First-principles data

We ran RPBE on rescaled r²SCAN geometries on C bound to the Ni vacancy in Ni3Si [Pm-3m] (C next to 5 Ni, including the vacancy's formation, C taken from CH4 with release of H2, removed Ni referred to the pure element) (remark: not checked against measurements) and found that its solution energy without ZPE correction is 3.85 eV and its zero-point-corrected dissolution energy (zero-point term from r²SCAN) is 3.33 eV.
We ran ωB97X-D3(BJ) on gaseous ZnMe2(py)⁻ (doublet, anion of: dimethyl(pyridine)zinc) and found that its Hirshfeld charge of the zinc atom is 0.40 e, its Hirshfeld charge per methyl ligand is -0.38 e, its Hirshfeld charge on the pyridine ligand is -0.64 e, its Hirshfeld spin population on the Zn atom is 0.02, its Hirshfeld spin density on each methyl ligand is 0 and its Hirshfeld spin population on the pyridine ligand is 0.97.